Calculated properties

crystal & system & functional & remark & isotropic ¹¹⁹Sn hyperfine coupling a [MHz] & axial ¹¹⁹Sn hyperfine coupling b (A∥ = a + 2b) [MHz] \\
\hline
rutile stannic oxide & Hg on the Sn site, charge +1, spin 1/2, about C2h symmetry, nucleus: Sn with 6 O at 2.03 to 2.07 Å, 2.04 Å from the atom with the most spin, mean of 2 alike & r2SCAN on HSE06 geometries & the isotropic part lacks core polarization & 133 & -2.09 \\